Calculated properties

Formula & Symmetry & measured & Functional & Néel temperature T_N from a fit to the energies of magnetic orderings [K] \\
\hline
FeCO3 & C2/c & FeCO3 (siderite, R-3c): Néel temperature -238 °C & r2SCAN+U fit to orders, Monte Carlo & 17 \\